Calculated properties

HSE06-D3(BJ)//r²SCAN+rVV10 run on clean Si(001)-(2×1) surface, reaction AsH3(g) → AsH2* + H* (dissociative adsorption; AsH2 goes to the As atom and H to the Si atom) at the two atoms of one dimer (bare Si and bare As), 2.36 nm² cell (remark: not checked against measurements; its electronic state is in doubt) finished: E_rxn (product vs. separated reactants) = -1.48 eV